Computed values

adsorbed CHNC on the Si-terminated (011) facet of IrSi (axes chosen so that b < a < c) / rev-vdW-DF2 / net Bader charge on the adsorbate: -0.86 e / work function change on adsorption (one adsorbate per 1.57 nm²): -0.04 eV / highest harmonic wavenumber of the adsorbate: 3043 cm-1
H adatom on the Ir(111) surface with an initial F areal density of 13.6 nm⁻², slab area 1.03 × 10⁻¹⁴ cm² per cell / rev-vdW-DF2 / net Bader charge on the adsorbate: 0.05 e / work function change on adsorption: -0.03 eV / highest harmonic wavenumber of the adsorbate: 2149 cm-1
C2 adsorbed on Mo(110) precovered with 14.3 O per nm², 1.12 nm² cell / rev-vdW-DF2 (remark: the surface itself rearranges; the layer rearranges into a higher form than its reference, and a lower one may exist; an adsorbed atom has sunk below the surface; the search may have missed a lower arrangement of the layer) / net Bader charge on the adsorbate: -2.17 e / work function change on adsorption: -0.48 eV / highest harmonic wavenumber of the adsorbate: 810 cm-1
RuO4 adsorbed on Ru(0001) with a precoverage of 5.9 CO nm⁻², slab area 1.02 × 10⁻¹⁴ cm² per cell / rev-vdW-DF2 (remark: a pose with a barely broken bond is lower; an adsorbed state may be short-lived; it may split as it lands) / net Bader charge on the adsorbate: -1.03 e / work function change on adsorption: 0.20 eV / highest harmonic wavenumber of the adsorbate: 913 cm-1
AlCl2 adsorbed on Rh(211) / rev-vdW-DF2 (remark: some starts fell apart, so it may be short-lived) / net Bader charge on the adsorbate: 0.78 e / work function change on adsorption (one adsorbate per 1.07 nm²): 0.09 eV / highest harmonic wavenumber of the adsorbate: 455 cm-1
atomic N adsorbed on amorphous SiO2 with 4.1 OH per nm², coverage 0.69 per nm² / r²SCAN+rVV10 (remark: one small patch, and a learned potential made the glass; the surface is metastable, as it has a lower form; a bond of the surface opens) / net Bader charge on the adsorbate: -0.69 e / vacuum level shift on adsorption: -0.11 eV / magnitude of the adsorbate's Hirshfeld spin moment: 0.64 μB
CH2CHCHC adsorbed on Al-terminated θ-CuAl2(001) / rev-vdW-DF2 / net Bader charge on the adsorbate: -2.64 e / work function change on adsorption (one adsorbate per 1.46 nm²): -0.01 eV / highest harmonic wavenumber of the adsorbate: 3048 cm-1
SiFI adsorbate on Ru/Si-terminated RuSi(110) in the CsCl structure / rev-vdW-DF2 / net Bader charge on the adsorbate: 0.15 e / work function change on adsorption (one adsorbate per 0.97 nm²): 0.36 eV / highest harmonic wavenumber of the adsorbate: 803 cm-1